First-principles data

ωB97X-D3(BJ) predicts that the gas-phase addition WO2Cl2 + HBr → WO(OH)BrCl2 has a q(W) (Hirshfeld, reactant 1) of 0.78 e, a r(H-Br) for the reacting bond of reactant 2 of 1.42 Å and a Mayer bond index for the H-Br bond that reacts in the second reactant of 0.99.